First-principles data

formula	symmetry	functional	lowest phonon among the waves that double the cell (negative if imaginary) by r2SCAN [cm⁻¹]	highest phonon at Γ without the LO shift by r2SCAN [cm⁻¹]	lowest optical phonon at Γ (negative if imaginary) by r2SCAN [cm⁻¹]	mean phonon frequency by r2SCAN [cm⁻¹]	zero-point energy by r2SCAN [meV per atom]	ratio of the lowest phonon gap's upper edge to its lower (1 if there is no gap) by r2SCAN
VBO4	I-4	r²SCAN+rVV10, harmonic	18	1050	137	532	99.0	1.42